DFT results

1. NbVMn₂ [Fm3̄m]: mBEEF (remark: doubtful) mean Fermi velocity 4.219 10⁵ m/s
2. Pd2AuIn [P4/mmm]: PBEsol (remark: doubtful) mean Fermi velocity 5.662 10⁵ m/s
3. TaSb₂ [I4/mmm], using the HfSb₂ cell parameters: MS1 (remark: doubtful) mean Fermi velocity 7.461 10⁵ m/s
4. In2Te [P-3m1]: r2SCAN (remark: doubtful) mean Fermi velocity 7.426 10⁵ m/s
5. L12 PtPd3 [Pm-3m]: MS-B86bl (remark: doubtful) mean Fermi velocity 2.613 10⁵ m/s
6. ScLa [P4/nmm]: LDA (remark: doubtful) mean Fermi velocity 2.143 10⁵ m/s
7. RbAs [Cmcm]: r2SCAN (remark: doubtful: the k-mesh, or the interpolation on it, may be too coarse) mean Fermi velocity 4.519 10⁵ m/s
8. Sr₂Ir [Fm3̄m]: r2SCAN mean Fermi velocity 3.569 10⁵ m/s, Drude plasma energy (mean over directions) 3.418 eV, resistivity times mean free path, ρλ (mean over directions) 16.18 10⁻¹⁶ Ω m²
9. CaSn₂Sb [P4/mmm], -4.5% equibiaxial strain in (001): PBEsol (remark: doubtful) mean Fermi velocity 8.369 10⁵ m/s, energy relative to the unstrained cell 30.07 meV/atom
10. ordered Ta₀.₅Nb₀.₅Au [P4/mmm], using the TaNbPd₂ cell parameters: LDA (remark: doubtful) mean Fermi velocity 4.449 10⁵ m/s
11. B11 TiAg [P4/nmm]: optB88-vdW (remark: doubtful) mean Fermi velocity 3.480 10⁵ m/s
12. CdGa [P6̄m2]: HSE06 (remark: doubtful) mean Fermi velocity 13.31 10⁵ m/s
13. CaLaYAg [P4mm]: optPBE-vdW (remark: doubtful) mean Fermi velocity 2.306 10⁵ m/s
14. Au₂TiAl [P4/mmm]: optB88-vdW (remark: doubtful) mean Fermi velocity 5.018 10⁵ m/s
15. RuNi₂Ag [R3̄m], using the CoNi₂Ag cell parameters: PBEsol (remark: doubtful) mean Fermi velocity 3.272 10⁵ m/s
16. InSnSb₂ [R3̄m]: PBEsol mean Fermi velocity 9.877 10⁵ m/s, shear modulus (Hill average) 21.77 GPa, Young's modulus (Hill average) 58.02 GPa, elastic constant C11 88.03 GPa, elastic constant C12 35.21 GPa, elastic constant C13 50.16 GPa
17. YGaSi₂ [P4/mmm], using the YGaAl₂ cell parameters: MS-B86bl (remark: doubtful) mean Fermi velocity 7.178 10⁵ m/s
18. AuAs [P3̄m1]: HSE06 (remark: doubtful) mean Fermi velocity 9.328 10⁵ m/s
19. VZn [P2₁/m], using the VCu cell parameters: HSE06 (remark: doubtful) mean Fermi velocity 3.729 10⁵ m/s
20. Sr₂AgMg [P4/mmm]: MS2 (remark: doubtful) mean Fermi velocity 4.035 10⁵ m/s
21. CV₂ [P3̄m1], -2.4% axial strain in the [112̄0] direction: r2SCAN (remark: doubtful) mean Fermi velocity 2.339 10⁵ m/s
22. PdSnBi₂ [Cmmm], using the PdSnSb₂ cell parameters: r2SCAN-L (remark: doubtful) mean Fermi velocity 8.409 10⁵ m/s
23. TaAl₃ [P4/mmm]: LDA mean Fermi velocity 6.143 10⁵ m/s
24. La₂PdCu [Fm3̄m]: LDA (remark: doubtful) mean Fermi velocity 3.646 10⁵ m/s
25. PtB [P4/nmm]: AM05 (remark: doubtful: the k-mesh, or the interpolation on it, may be too coarse) mean Fermi velocity 4.275 10⁵ m/s
26. IrCuAl2 [P-6m2], on the lattice of NiCuAl2: LDA (remark: doubtful) mean Fermi velocity 5.347 10⁵ m/s
27. TiMo₂Ru [F4̄3m], 9 GPa: N12 mean Fermi velocity 2.986 10⁵ m/s
28. Ti₃Sn [Pm3̄m], [111] axis strained by +1%, remaining dimensions unchanged: r2SCAN (remark: doubtful) mean Fermi velocity 1.874 10⁵ m/s
29. Pt3Cd [Pm-3m]: HISS+SOC (remark: doubtful) mean Fermi velocity 4.777 10⁵ m/s
30. LaInSiSn [Pmmm], using the LaInGaSn cell parameters: r2SCAN (remark: doubtful) mean Fermi velocity 7.390 10⁵ m/s
31. WCu₂ [P6/mmm], using the TiCu₂ cell parameters: HSE06 (remark: doubtful) mean Fermi velocity 3.629 10⁵ m/s
32. 1T-SiTe₂, [112̄0] axis strained by +2%, remaining dimensions unchanged: HISS+SOC mean Fermi velocity 4.323 10⁵ m/s